Simulation summary

With PBEsol on HSE06 geometries, we obtain for As on N's site next to a vacancy of Ga in wurtzite GaN (space group P63mc) (charge -2, spin 1/2, about Cs symmetry, nucleus: Ga with 4 N at 1.94 to 1.95 Å, 5.41 Å from the atom with the most spin, mean of 2 alike) (remark: the isotropic part lacks core polarization) an A_iso(⁶⁹Ga) of 18.3 MHz and an axial hyperfine coupling constant b of ⁶⁹Ga (with A∥ = a + 2b) of 1.57 MHz.